First-principles data

LuScNb2Si2 [Ima2]
functional: HSE06
computed bandgap energy: 0.0 eV

In [Immm]
functional: PBEsol
reflectance at 589 nm: 88.61 %
RI at 589 nm: 1.170
optical constant k at λ = 589 nm: 6.032
RI at 193 nm: 0.117
optical constant k at λ = 193 nm: 1.812
measured: In (I4/mmm): refractive index = 1 (at 488 nm)

NiAgRh5 [R3m]
functional: r2SCAN
formation energy: 0.1 eV per atom

Li2SnO3 [Cmc2_1]
functional: r2SCAN
effective mass of electrons: 0.48 m₀

Mn3GeN2 [P6_3/mmc]
functional: AM05+SOC
computed bandgap energy: 0.0 eV

HgMn6Se7 [I-4m2]
functional: MACE-MPA-0 (machine-learned potential)
elastic tensor component C44: 16.79 GPa
Hill-averaged Poisson ratio: 0.356
longitudinal wave velocity of the polycrystalline aggregate: 3.488 km s⁻¹
polycrystalline shear wave velocity: 1.647 km s⁻¹
θD from elastic constants: 183.3 K

SrIrNi [Imma]
functional: r2SCAN
density of states within about 0.2 eV of the Fermi energy: 0.681 states/eV per atom

In3PAs2 [P-3m1]
functional: vdW-DF
formation energy: 0.0 eV per atom

CaMgNiGa2 [P4/mmm]
functional: PBEsol+DMFT
largest long-lived d-shell local moment in the paramagnetic state: 0.034 μ_B
maximum instantaneous local moment of a d shell: 0.893 μ_B
quasiparticle mass renormalization: 1.043

MnFe6 [C2/m]
functional: MEAM (force field)
remark: not the ground state
lowest ω_opt(Γ) (< 0 if imaginary): 85.46 cm^-1

Ti2Cu3 [P4/nmm], +3.6% biaxial strain in the (001) plane
functional: HSE06
density of states within about 0.2 eV of the Fermi energy: 0.306 states/eV per atom
spin polarisation near the Fermi level: -3.28 %
maximum site-projected spin moment: 0.441 μ_B
E_strained − E_unstrained: 23.58 meV atom⁻¹
mean in-plane stress σ∥ (positive = tensile): 7.432 GPa

CaCu2O2 [I41/amd]
functional: GW (G0W0@r²SCAN)
computed lowest direct band-gap energy E_dir: 1.912 eV

Cr3Ru4Zn [R-3m]
functional: PBEsol
net spin moment: 0.5 Bohr magnetons per atom

CuTa2O6 [P-42_1m]
functional: PBEsol+SOC
remark: doubtful: it includes the strain energy of another functional's geometry
energy relative to the ordered P42/mnm structure: 6.503 meV atom⁻¹

Ru2N [I4_1/amd]
functional: rMS-RPBEl
density of states within about 0.2 eV of the Fermi energy: 1.165 states/eV per atom

Sc2H2FBr3 [P3m1]
functional: r²SCAN+D3(BJ)
effective mass of electrons: 3.23 m₀

NiWO4 [P2/c], at 4 GPa
functional: HSE06
computed bandgap energy: 3.3 eV
measured: NiWO4 (wolframite, P2/c) at ambient pressure: band gap = 2.97 eV

AsNi2GaO6 [R3], on the lattice of SbNi2GaO6
functional: r2SCAN
arithmetic mean of the Voigt and Reuss shear moduli: 49.03 GPa
E_Hill: 130.0 GPa
elastic tensor component C11: 257.9 GPa
elastic tensor component C12: 103.9 GPa
elastic tensor component C13: 45.05 GPa

Ta3CrAl2C2 [P3m1], +1% biaxial strain in the (0001) plane
functional: SOGGA
volume per atom: 13 Å3/atom

CaGeS2 [Fd-3m]
functional: r2SCAN
formation energy: -1.2 eV per atom

MgHg4S5 [P3m1], -3% uniaxial strain along [1-100]
functional: ωB97X
computed lowest direct band-gap energy E_dir: 5.167 eV

Hg7Se6Te [R3m]
functional: SevenNet-l3i5 (machine-learned potential)
arithmetic mean of the Voigt and Reuss shear moduli: 12.18 GPa
E_Hill: 33.27 GPa
elastic tensor component C11: 61.99 GPa
elastic tensor component C12: 33.27 GPa
elastic tensor component C13: 29.11 GPa
elastic tensor component C33: 64.48 GPa

Fe3Ni [Immm], at 8 GPa
functional: SOGGA
volume per atom: 11 Å3/atom

VCo5Ga6 [Immm], +2% biaxial strain in the (010) plane
functional: PBEsol
unit-cell parameter a: 4.115 angstrom
lattice constant b: 5.698 angstrom
c-axis length: 12.35 angstrom
D_calc: 8.762 g/cc
mean NN distance: 2.470 angstrom
shortest V–neighbor distance in the first coordination shell: 2.546 angstrom